DFT (r2SCAN) run on cubic ordered InSb0.125As0.875 (No. 216), temperature: 300, grain: 2 (remark: without scattering by electrons) finished: κL along the highest-κ direction at 300 K (r2SCAN, BTE) = 16.34 W/mK, r2SCAN-BTE orientationally averaged lattice thermal conductivity at 300 K in the isotopically pure limit = 16.38 W/mK, κph,a (300 K, r2SCAN BTE) = 16.34 W/mK, b-axis lattice thermal conductivity at 300 K from the Boltzmann transport equation with r2SCAN = 16.34 W/mK, κph ∥ c (300 K, BTE, r2SCAN) = 16.34 W/mK
DFT (r2SCAN) run on tetragonal MgGa2SnN4 (No. 121) finished: κL along the highest-κ direction at 300 K (r2SCAN, BTE) = 67.98 W/mK, lattice thermal conductivity enhancement on isotopic purification at 300 K (r2SCAN) = 10.8 %
r²SCAN+rVV10 run on monoclinic DyCl3 (dysprosium(III) chloride) (No. 12), temperature: 300 finished: κL along the highest-κ direction at 300 K (r2SCAN, BTE) = 1.21 W/mK, r2SCAN-BTE orientationally averaged lattice thermal conductivity at 300 K in the isotopically pure limit = 0.94 W/mK, r2SCAN BTE 4ph share of heat-carrying phonon scattering at T = 300 K = 30.0 %, κ-weighted median phonon MFP (r2SCAN, BTE, 300 K) = 10.7 nm, κph,a (300 K, r2SCAN BTE) = 1.21 W/mK, b-axis lattice thermal conductivity at 300 K from the Boltzmann transport equation with r2SCAN = 1.14 W/mK
DFT (r2SCAN) run on tetragonal AgCdGaTe3 (No. 122), temperature: 300 finished: κL along the highest-κ direction at 300 K (r2SCAN, BTE) = 1.79 W/mK, r2SCAN-BTE orientationally averaged lattice thermal conductivity at 300 K in the isotopically pure limit = 1.75 W/mK, r2SCAN BTE 4ph share of heat-carrying phonon scattering at T = 300 K = 20.2 %, κ-weighted median phonon MFP (r2SCAN, BTE, 300 K) = 106.7 nm, κph,a (300 K, r2SCAN BTE) = 1.79 W/mK, b-axis lattice thermal conductivity at 300 K from the Boltzmann transport equation with r2SCAN = 1.79 W/mK
DFT (r2SCAN) run on wurtzite-derived Mg2PN3 finished: κL along the highest-κ direction at 300 K (r2SCAN, BTE) = 30.62 W/mK, lattice thermal conductivity enhancement on isotopic purification at 300 K (r2SCAN) = 2.53 %
DFT (r2SCAN) run on trigonal Ca6N3I2Cl (No. 164) finished: κL along the highest-κ direction at 300 K (r2SCAN, BTE) = 4.96 W/mK
r²SCAN+rVV10 run on orthorhombic Cd3Te2S (No. 36), temperature: 300 finished: κL along the highest-κ direction at 300 K (r2SCAN, BTE) = 3.08 W/mK, r2SCAN-BTE orientationally averaged lattice thermal conductivity at 300 K in the isotopically pure limit = 2.94 W/mK, r2SCAN BTE 4ph share of heat-carrying phonon scattering at T = 300 K = 27.6 %, κ-weighted median phonon MFP (r2SCAN, BTE, 300 K) = 139.3 nm, κph,a (300 K, r2SCAN BTE) = 2.85 W/mK, b-axis lattice thermal conductivity at 300 K from the Boltzmann transport equation with r2SCAN = 2.81 W/mK
DFT (r2SCAN) run on beta-Al2TiO5 (Cmcm) finished: κL along the highest-κ direction at 300 K (r2SCAN, BTE) = 13.27 W/mK
r²SCAN+rVV10 run on monoclinic Zr3Te4S2 (No. 12), temperature: 300 (remark: without scattering by electrons; metallic, and in good metals electrons carry most of the heat; the lattice part leaves out scattering by electrons, so may be too high) finished: κL along the highest-κ direction at 300 K (r2SCAN, BTE) = 7.97 W/mK, r2SCAN-BTE orientationally averaged lattice thermal conductivity at 300 K in the isotopically pure limit = 4.78 W/mK, κph,a (300 K, r2SCAN BTE) = 5.09 W/mK, b-axis lattice thermal conductivity at 300 K from the Boltzmann transport equation with r2SCAN = 7.97 W/mK, κph ∥ c (300 K, BTE, r2SCAN) = 1.11 W/mK
DFT (r2SCAN) run on monoclinic Sr3Al2O6 (tristrontium aluminate) (No. 15), temperature: 300 finished: κL along the highest-κ direction at 300 K (r2SCAN, BTE) = 2.97 W/mK, r2SCAN-BTE orientationally averaged lattice thermal conductivity at 300 K in the isotopically pure limit = 2.15 W/mK, r2SCAN BTE 4ph share of heat-carrying phonon scattering at T = 300 K = 12.3 %, κ-weighted median phonon MFP (r2SCAN, BTE, 300 K) = 10.2 nm, κph,a (300 K, r2SCAN BTE) = 2.38 W/mK, b-axis lattice thermal conductivity at 300 K from the Boltzmann transport equation with r2SCAN = 1.60 W/mK
DFT (r2SCAN) run on cubic La3Sc5O12 (No. 230) finished: κL along the highest-κ direction at 300 K (r2SCAN, BTE) = 3.76 W/mK
DFT (r2SCAN) run on CuZn2GaTe4 (I-42m) finished: κL along the highest-κ direction at 300 K (r2SCAN, BTE) = 12.27 W/mK
DFT (r2SCAN) run on monoclinic PbNb2O6 (lead metaniobate) (No. 15) finished: κL along the highest-κ direction at 300 K (r2SCAN, BTE) = 3.72 W/mK
DFT (r2SCAN) run on cubic ordered In0.875Al0.125P (No. 216) finished: κL along the highest-κ direction at 300 K (r2SCAN, BTE) = 36.78 W/mK, lattice thermal conductivity enhancement on isotopic purification at 300 K (r2SCAN) = 0.9 %
DFT (r2SCAN) run on hexagonal Sr3Ta6Si4O26 (No. 189) finished: κL along the highest-κ direction at 300 K (r2SCAN, BTE) = 2.09 W/mK
r²SCAN+rVV10 run on trigonal MgCdTeS (No. 156) finished: κL along the highest-κ direction at 300 K (r2SCAN, BTE) = 7.94 W/mK
DFT (r2SCAN) run on tetragonal Be2SnGeAs4 (No. 82) finished: κL along the highest-κ direction at 300 K (r2SCAN, BTE) = 31.96 W/mK
r²SCAN+rVV10 run on rhombohedral CdZnTeSe (No. 160) finished: κL along the highest-κ direction at 300 K (r2SCAN, BTE) = 7.02 W/mK
DFT (r2SCAN) run on rhombohedral ZnGa10O16 (No. 160) finished: κL along the highest-κ direction at 300 K (r2SCAN, BTE) = 13.55 W/mK
r²SCAN+rVV10 run on trigonal CaMg5Sb4 (No. 164) finished: κL along the highest-κ direction at 300 K (r2SCAN, BTE) = 1.85 W/mK
r²SCAN+rVV10 run on tetragonal ZnBeTe2 (No. 122), temperature: 300 finished: κL along the highest-κ direction at 300 K (r2SCAN, BTE) = 17.17 W/mK, r2SCAN-BTE orientationally averaged lattice thermal conductivity at 300 K in the isotopically pure limit = 17.73 W/mK, r2SCAN BTE 4ph share of heat-carrying phonon scattering at T = 300 K = 9.6 %, κ-weighted median phonon MFP (r2SCAN, BTE, 300 K) = 201.8 nm, κph,a (300 K, r2SCAN BTE) = 17.17 W/mK, b-axis lattice thermal conductivity at 300 K from the Boltzmann transport equation with r2SCAN = 17.17 W/mK
DFT (r2SCAN) run on defect chalcopyrite cadmium gallium selenide finished: κL along the highest-κ direction at 300 K (r2SCAN, BTE) = 5.35 W/mK
DFT (r2SCAN) run on beta-calcium nitride finished: κL along the highest-κ direction at 300 K (r2SCAN, BTE) = 8.26 W/mK
r²SCAN+rVV10 run on tetragonal BeCdGe2P4 (No. 82) finished: κL along the highest-κ direction at 300 K (r2SCAN, BTE) = 21.68 W/mK